Computed values

Crystal	Space group	System	Method	Remark	Result
monoclinic HfO₂	-	Li(Hf), overall spin moment 2 μB when the defect charge is +1, 1 μB when it is 0	HSE06	the same atoms are lower as another defect; the host also self-traps holes; from an extrapolated curve; such barriers missed their lab check, and real ones can be far lower	ΔE_b for hole capture, q = 0 (classical, from potential energy curves along the configuration coordinate) 0.10 eV; hole capture barrier from Marcus theory (initial charge state 0) 0.11 eV
the Σ11 (995)/(-3 -3 13)[1-10] asymmetric tilt grain boundary in fcc Rh	-	-	PBEsol + Landauer transport	the same calculation in r2SCAN missed its lab check; a lower structure may exist; may depend on the cell's size	area-specific resistance 0.365 fΩ m²; ⟨R⟩ for electrons impinging from the (995) grain 44.1 %; ⟨R⟩ for electrons impinging from the (-3 -3 13) grain 47.0 %; G/A (Landauer) 1.250 ×10¹⁵ S/m²
Ir(111), with a quarter layer of O in fcc hollows (2×2)	-	surface O atom (bonded to Ir, and to Si of the adsorbate; 0.8 Å above the adsorbate-free surface's top heavy atom) beside reacted Si(OEt)4 (split into C6H15O3Si (on Ir and O) and C2H5O (on Ir)), coverage 0.98 per nm²	PBEsol ΔSCF on r²SCAN+rVV10 geometries	its lab check passed, but had no case like this; other products may be lower	E_B(O 1s) (E_F = 0, calibrated to one experimental line) 529.70 eV
the reaction MoO(NH)Cl4* → MoO(NH)Cl3* + Cl* on Mo/N-terminated β-Mo2N(001)	-	-	rev-vdW-DF2	this method puts whole depositions too far uphill	energy change of the surface reaction, each species adsorbed on its own -2.49 eV
SiCl₂CH₃* → CH₃* + SiCl₂* on Si-terminated TaSi₂(10-12)	-	-	rev-vdW-DF2	not checked against measurements	energy change of the surface reaction, each species adsorbed on its own 0.09 eV
ZrHfO₄	#4	Mg(Zr), ordered alloy	r²SCAN with HSE06 band edges	a further charge may be stable	max. stable charge state q 0.00 e; lowest stable defect charge state -2 e
Si solute at the bcc Mo Σ3 (110) twist boundary	-	substitutional at Mo site, 4.75 solute atoms/nm²	PBEsol + Landauer transport	the same calculation in r2SCAN missed its lab check on pure metals' clean boundaries; may not be converged	RA_doped − RA_clean 0.265 fΩ m²; area-specific resistance 1.01 fΩ m²; average probability of electron reflection 54.7 %; G/A (Landauer) 0.5434 ×10¹⁵ S/m²
the gas-phase reaction MoCl2(OiPr)3 → MoCl2(OiPr)2 + OiPr	-	-	a collision-limit estimate on ωB97M(2)//PBE0-D3(BJ)	not checked against measurements	log10(k∞,max/s⁻¹) at 200 °C -11.8; log10(k∞,max/s⁻¹) at 300 °C -6.2; log10(k∞,max/s⁻¹) at 400 °C -2.3
gas-phase protolysis Mo(CH2CHCH2)Cp(CO)2 + HI → MoCpI(CO)2 + CH3CHCH2	-	-	PBE0-D3(BJ)//ωB97X-D3(BJ)	the same calculation in ωB97M-V missed its lab check on activation energies; DFT didn't confirm the whole path; part of the path wasn't followed, so the barrier may be higher	ΔH‡ (298 K, singlet, vs. separated reactants) 40.5 kJ mol⁻¹
SiClF* → SiCl* + F* on the Si-terminated Mo₃Si(110) surface	-	-	rev-vdW-DF2	not checked against measurements	energy change of the surface reaction, each species adsorbed on its own 0.15 eV
GaP	F-43m	intrinsic stacking fault on (111), with 2×10²⁰ free holes per cm³	r2SCAN	-	expansion normal to the fault plane 0.046 angstrom
bare (110) face of RuAl	-	surface Ru atom (bonded to 6 Al and 4 Ru, and to C and S of the adsorbate; level with the adsorbate-free surface's top heavy atom) beside intact adsorbed COS, at a coverage of 1.00/nm²	r²SCAN on r²SCAN+rVV10 geometries	at best metastable, as a reacted form is lower	ground-state QTAIM charge of Ru -1.21 e; Bader charge on Ru in the core-hole state, including the charge of the hole -1.17 e
ZrCl4 adsorbed on amorphous Al2O3 with 7.2 OH per nm²	-	coverage 0.90 per nm², intact	rev-vdW-DF2//r²SCAN+rVV10	not checked against measurements; one small patch, and a learned potential made the glass; the surface is metastable, as it has a lower form; a bond of the surface opens	binding energy to the surface (negative if bound) -2.18 eV
m-ZrO₂ (100) slab in vacuum (P21/c, 6 cation layers)	-	H₂O uptake: 2 per 28 Å² per face	one-shot HSE06 on r²SCAN+rVV10 orbitals and geometries	not checked against measurements	formation energy relative to monoclinic P21/c bulk and gas-phase H₂O at 0 K -4.9 meV per cation
Ru(0001) (clean surface)	-	reaction TiBr4 → TiBr3* + Br*, cell footprint 1.01 nm²	r²SCAN+rVV10	this method missed its lab check on barriers; a higher saddle may lie on the way; other bonds change too; the adsorbed molecule has a nearly broken bond	reaction barrier from the adsorbed state 0.11 eV
gas-phase reaction Hf(OEt)4 + H2S → Hf(OEt)3(SH) + EtOH	-	-	r²SCAN-D4//PBE0-D3(BJ)	not checked against measurements	ΔH(298 K) of reaction 31.9 kJ mol⁻¹